Computed values

Task: estimate the LDA on r²SCAN+rVV10 geometries result for the (31-40) 180° domain wall in wurtzite GaN (at -2% biaxial strain transverse to the polar axis, IDB* domain wall, kink-to-kink distance 3½ cells, step carried by the kinks already present) (remark: not checked against measurements).
Answer: domain wall energy density 437.5 mJ/m² and areal energy barrier for rigid domain-wall motion by one step 186.5 mJ/m²

Q: What does DFT (r2SCAN) give for rock salt Al0.67Sc0.33N with Gd on 8.33% of the cation sites (stress-free, one quasi-random Al28Sc16Gd4N48 cell) (remark: the same calculation in r2SCAN+rVV10 missed its lab check)?
A: The total energy difference with respect to the wurtzite phase is 203.9 meV per formula unit.

Q: What does HSE06 ΔSCF on r²SCAN+rVV10 geometries give for a Hf atom (bonded to 4 Cl, and to 3 N of the surface) of intact adsorbed HfCl4 on clean β-Si3N4(0001) surface (0.67 nm⁻² coverage) (remark: its lab check passed, but had no case like this; the surface is metastable, as it has a lower form; partly dissociated, with a bond stretched by over 18%; its calibration, in a metal, may not carry over; less sure, as electrons probably drifted into a level that the hole pulls down; less sure for a transition metal in a compound)?
A: The Hf 4f7/2 core-electron binding energy (CEBE) from the adsorbate-free substrate's vacuum level on a scale anchored to one measured line is 22.55 eV.

Task: estimate the r²SCAN on HSE06 geometries result for the hydrogen–hydrogen complex (H(i)–H(i)) in MgO (charge +1, spin 1/2, about D2h symmetry, nucleus: Mg with 6 O at 2.03 to 2.14 Å, 2.03 Å from the atom with the most spin, mean of 4 alike) (remark: this charge is never the stable one; the isotropic part lacks core polarization).
Answer: isotropic HFCC of magnesium-25 -2.22 MHz and ²⁵Mg axial hyperfine parameter b (A∥ = a + 2b) -0.37 MHz

Q: What does RPBE + transition-state theory with a kT/h prefactor give for a regular Al-O bond near the interface of amorphous Al2O3 on amorphous InGaZn4O7 (0.9 Å into the amorphous Al2O3 from interface 1, total charge 0, reaction: Al-O + H2 → Al-H + H-O) (remark: one path at one site in one model; not checked against measurements)?
A: The log10(k_reverse [s⁻¹]) at 125 °C, incl. ZPE is 7.3 and the log10(k_reverse [s⁻¹]) at 400 °C, incl. ZPE is 9.8.

Q: What does PBEsol + spin-orbit coupling + Landauer transport give for the Σ53 (950)[001] symmetric tilt grain boundary in bcc W (remark: the same calculation in r2SCAN missed its lab check)?
A: The specific resistance is 1.44 fΩ m², the mean electron reflection probability is 53.2 % and the Landauer–Büttiker conductance per unit area is 0.3684 ×10¹⁵ S/m².

Q: What does HSE06 ΔSCF on r²SCAN+rVV10 geometries give for a surface O atom (bonded to H and 3 Hf; 3.4 Å below the adsorbate-free surface's top heavy atom) beside reacted acetic acid (split into C2H3O2 (on Hf) and H (on O)) on amorphous HfO2 bearing 6.7 fluorine atoms per square nanometer (0.84 nm⁻² coverage) (remark: its lab check passed, but had no case like this; one small patch, and a learned potential made the glass; the surface is metastable, as it has a lower form; other products may be lower)?
A: The O 1s core-electron binding energy (CEBE) from the adsorbate-free substrate's vacuum level on a scale anchored to one measured line is 537.94 eV and the O 1s core-level shift with respect to the substrate line is 2.31 eV.

Task: estimate the RPBE result for CoSi2 (Fm-3m, cubic) (fluorite lattice, [111] tensile loading under constant 4 GPa hydrostatic confinement, all other strains free to relax, stress and strain as increments from the hydrostatic preload).
Answer: tensile Cauchy stress σ at a strain of 1% 2.24 GPa, tensile Cauchy stress σ at a strain of 2.5% 5.25 GPa, tensile Cauchy stress σ at a strain of 5% 9.25 GPa, tensile Cauchy stress σ at a strain of 7.5% 10.7 GPa, tensile Cauchy stress σ at a strain of 8.8% 11.0 GPa and tensile Cauchy stress σ at a strain of 9.4% 11.0 GPa

Q: What does PBEsol + Boltzmann transport with a constant mean free path give for Ni3Mg2Si Laves phase (geometry optimized at the r²SCAN level) (remark: the same calculation in r2SCAN missed its lab check; a component's sign depends on the scattering that is assumed; so anisotropic that a polycrystal's value can lie far from the mean)?
A: The ordinary RH (B ∥ a, B → 0, 295 K) is 2.42 ×10⁻¹⁰ m³/C, the initial slope dρ_H/dB of the ordinary Hall resistivity at 295 K for B ∥ c (negative if electron-like) is 3.67 ×10⁻¹⁰ m³/C and the orientationally averaged weak-field ordinary Hall coefficient at 295 K is 2.84 ×10⁻¹⁰ m³/C.

Task: estimate the DFT (PBEsol) result for Sr-site-substituted SrTiO3 in the perovskite structure (4 Ca per 8 f.u.) (one quasi-random cell, (001) film at -2% biaxial strain, space group P42mc) (remark: not checked against measurements; for one orientation of the dopants).
Answer: lowest zone-centre optical mode frequency (40-atom cell, LO–TO splitting neglected) 41 cm^-1 and maximum optical phonon frequency at Γ (40-atom cell, LO–TO splitting neglected) 829 cm^-1

Task: estimate the rev-vdW-DF2 result for the CH3F adsorbate on (021)-oriented C49 TiSi2 terminated by its Si plane (lattice constants a < c < b) (remark: this method missed its lab check).
Answer: adsorption energy E_ads (negative = bound) -0.19 eV and formation energy taking CH4(g), HF(g) and H2(g) as reference states 0.92 eV

Task: estimate the hybrid DFT (HSE06) result for the F dopant at the O site of amorphous In-Zn-O with cation ratio In:Zn = 1:2 (at an O site originally bonded to Zn at 2.02 Å, In at 2.09 Å, In at 2.13 Å, Zn at 2.22 Å, Fermi level at the conduction band minimum, against ½F2 and ½O2) (remark: a learned potential made the glass; not checked against measurements; one site in one model; may include the glass's own relaxation; the ion has left its site, so it's more like an interstitial near a neutral vacancy).
Answer: formation energy in charge state -1 -0.29 eV

Task: estimate the ωB97M-V//ωB97X-D3(BJ) result for the gas-phase dissociative ionization e⁻ + Mo(PhEt)(CO)2 → Mo(CO)2 + PhEt⁺ + 2 e⁻ (PhEt: ethylbenzene) (remark: not checked against measurements; a ground state's spin is unsure).
Answer: thermochemical threshold at 0 K 11.65 eV

Q: What does CCSD(T)//PBE0-D3(BJ) give for the gas-phase reaction GaMe2(NH2) → GaMe(NH2) + Me (remark: not checked against measurements)?
A: The BDE_298 is 324.4 kJ mol⁻¹.

Task: estimate the RPBE result for the Ru monomer on Co(0001) with a quarter of the first-layer atoms replaced by Pb (remark: the same calculation in r2SCAN+rVV10 missed its lab check on metal adatoms; the adatom is metastable, as it's lower once it enters or rearranges the surface; the added element's arrangement is assumed).
Answer: adatom binding energy relative to the free atom (negative = bound) -4.327 eV

Q: What does r²SCAN+rVV10 give for tetragonal P42/nmc ZrO2 with La substituting 3.12% of the cation sites and F substituting 1.56% of the anion sites (fully relaxed, single Zr31LaO63F SQS)?
A: The average volume per cation is 34.01 Å^3.

Task: estimate the rev-vdW-DF2 result for the dissociation of adsorbed C2 into 2 C adatoms on Al-terminated Al3Ta(110) (remark: this method missed its lab check; a much lower path may exist).
Answer: reaction barrier measured from the adsorbed reactant 2.26 eV

Task: estimate the r²SCAN ΔSCF result for a Ga atom (neighbours O at 1.85, 1.89, 2.04 and 2.08 Å; H at 1.63 Å; nearest metal Ga at 3.00 Å; 1.63 Å from the defect) at an O vacancy holding one H (charge -1; as H on metal; the missing O was bonded to 2 In and 2 Ga; nearest metals Ga at 1.9 Å, Ga at 2.4 Å, In at 2.5 Å, In at 2.6 Å and In at 2.7 Å) in indium gallium oxide (amorphous, 1 In per 2 Ga) (remark: not checked against measurements; a learned potential made the glass; metals trap two of the electrons, and in HSE06 such forms are almost never as stable as charge +1; without the cell's charged background, about 0.2 eV higher per unit of positive charge).
Answer: XPS chemical shift ΔEb of the Ga 2p level relative to its mean in the defect-free film 0.02 eV

Q: What does r²SCAN+rVV10 give for antipolar orthorhombic (Pbca) Hf0.5Zr0.5O2 with Ce on 6.25% of the cation sites (clamped to the polar phase's (001) plane at 0% biaxial strain, in its own lowest orientation, one quasi-random Hf15Zr15Ce2O64 cell)?
A: The average volume per cation is 33.68 Å^3 and the average in-plane normal stress, (σ1 + σ2)/2, tension positive is -0.5 GPa.

Q: What does DFT (r2SCAN) give for a Ga atom (bonded to 5 O; 2.34 Å from the defect) at an O vacancy holding two H (charge +2; as one H on metal and a hydroxyl; the missing O was bonded to 2 In, 1 Ga and 1 Zn; nearest metals In at 2.0 Å, Zn at 2.1 Å, Ga at 2.3 Å, In at 2.8 Å and Zn at 3.2 Å) in InGaZnO4 in the amorphous phase (remark: such values missed their lab check; a learned potential made the glass)?
A: The ⁷¹Ga QCC (C_Q) is -12.0 MHz and the electric field gradient asymmetry parameter is 0.58.

Q: What does rev-vdW-DF2 give for the band of the O-H stretch of OH bonded to Hf (the 3rd highest in wavenumber of 3 such; one mode per cell) at the reacting site before the step Hf-O-H* + ZrCl4 → Hf-O-ZrCl3* + HCl (earlier: HfCl4 binds at O-H and loses Cl as HCl, then H2O replaces the grafted group's Cl with OH, releasing HCl (three times)) on α-cristobalite SiO2(101) with a single-silanol density of 4.9 nm⁻² (simulation cell of 1.6 nm²) (remark: such values missed their lab check in r2SCAN+rVV10)?
A: The harmonic wavenumber is 3683 cm^-1.

Q: What does PBE0-D3(BJ)//ωB97X-D3(BJ) give for the gas-phase ion-pair formation e⁻ + SnMe3(vinyl) → SnMe3⁺ + C2H3⁻ + e⁻ (remark: not checked against measurements)?
A: The thermochemical threshold at 0 K is 8.97 eV.

Q: What does hybrid DFT (HSE06) give for N_O with added H near the a-HfO2/a-InGaZn4O7 interface (0.5 Å into the a-InGaZn4O7 from interface 1) (remark: one site in one model; not checked against measurements)?
A: The detachment energy of hydrogen as a free atom, with the charge state staying at 0 is 4.24 eV and the detachment energy of hydrogen as a free atom when the Fermi level lies at the conduction band edge of amorphous InGaZn4O7 is 3.39 eV.

Task: estimate the transition-state theory on r²SCAN+rVV10 result for the reaction Si-N + H2O → Si-OH + H-N of one molecule with one Si-N bond in Si4O5N2 glass (at one 1.84 Å bond picked for a low transition state and for a low product, with the attacked Si bonded to 3 O and 1 N, and the leaving N to 3 Si at angles of 110° and 142° to the bond) (remark: not checked against measurements; a learned potential made the glass; rough, as the saddle's unstable mode wasn't resolved; no tunnelling or back reaction).
Answer: common logarithm of the preexponential factor A in s⁻¹ (T = 25 °C, zero-point contribution included) 13.2, log10 rate coefficient (s⁻¹, molecule already at the bond, 400 °C) 11.1, log10(r/s⁻¹) for the per-bond rate r at 400 °C and an equilibrium gas pressure of 1 bar 3.8, common logarithm of the preexponential factor A in s⁻¹ (T = 400 °C, zero-point contribution included) 13.1, log10 rate coefficient (s⁻¹, molecule already at the bond, 900 °C) 11.9 and log10(r/s⁻¹) for the per-bond rate r at 900 °C and an equilibrium gas pressure of 1 bar 4.2